Simulation summary

FeNbS4 (iron niobium sulfide) (space group P-6m2), FM
functional: PBE+D3(BJ)
magnetic moment per atom: 0.3 μB per atom

BaZnO2 (space group P3121), +1.5% biaxial strain in the (0001) plane, other dimensions held
functional: CHGNet 0.3.0 (machine-learned potential)
E(ε) − E(0): 4.020 meV atom⁻¹
average of the two in-plane principal stresses (tension taken as positive): 2.335 GPa